First-principles data

compound; symmetry; method; result
Rh2FeAl intermetallic; Fm-3m; r²SCAN; "absorptive part of the interband relative permittivity at 3 eV 23; absorptive part of the interband relative permittivity at 5 eV 5.6"
sodium lanthanum plutonium oxide Na2LaPuO6; P2_1/c; r2SCAN+U; "energy above hull (E_hull) 54 meV/atom; volumetric mass density 6.05 g/cc"
calcium copper germanide CaCuGe; Pnma; r²SCAN; "elastic tensor component C44 63.8 GPa; elastic tensor component C55 42.5 GPa; elastic tensor component C66 40.7 GPa"
strontium magnesium indium germanide Sr2Mg4InGe3; P-4m2; r²SCAN; "shortest Mg–Ge bond length 2.62 Å; shortest Mg–In bond length 2.82 Å; shortest Sr–Ge bond length 3.48 Å"